Simulation summary

Q: What does PBE give for Na3NbSe4 [I-43m]?
A: The CBM effective mass is 0.92 mₑ.

Task: estimate the PBE result for BrClIn2 [No. 166] (remark: doubtful).
Answer: CBM effective mass 0.25 mₑ